| Crystal | Space group | Functional | Absorptive part of the interband relative permittivity at 3 eV | Absorptive part of the interband relative permittivity at 5 eV |
|---|---|---|---|---|
| Sc2Co3Ru | P63/mmc | DFT-r2SCAN | 19 | 8.5 |